According to SCAN, Co1 Ru1 (R-3m) (remark: not the ground state) has a density of states within about 0.2 eV of the Fermi energy of 1.024 states/eV per atom, a ⟨vF⟩ of 4.473 10⁵ m/s, a spin polarization near EF of 5.98 % and a largest local magnetic moment (spin contribution) of 1.874 Bohr magnetons. At the DFT-PBE level, S2 Ti1 (P-3m1) (+3% biaxial strain in the (0001) plane, other dimensions held) (remark: doubtful) shows a density of states within about 0.2 eV of the Fermi energy of 0.136 states/eV per atom. According to DFT-PBE, MgTb2Mn2 (P4/mbm) has an atomic volume of 22.6 Å³ per atom. According to DFT (LDA), Ga1 Li1 O2 (P41212) has an electron effective mass m* of 0.40 m_0.